| Formula | Case | Theory | Remark | Mean polar displacement of Ti along a [Å] | Mean polar displacement of Ti along b [Å] | Mean polar displacement of Ti along c [Å] |
|---|---|---|---|---|---|---|
| rutile TiO2 with 1 Al for Ti and 1 V for Ti in 16 formula units | lowest arrangement found, stress-free, space group Cm, the ideal rutile cell's axes a ≤ b | PBEsol | not checked against measurements; undoped rutile TiO2 comes out much too soft; includes local shifts around the defects | 0.008 | 0.008 | 0.033 |